According to r2SCAN meta-GGA, a Zr<sub>Ga</sub> center in zinc-blende gallium arsenide (space group F-43m) has a nearest-neighbor Zr-As distance (charge state +1) of 2.59 Å, an off-centre displacement of the Zr atom at charge +1 of 0.17 Å, a nearest-neighbor Zr-As distance (charge state 0) of 2.60 Å and an off-centre displacement of the Zr atom at charge 0 of 0.14 Å.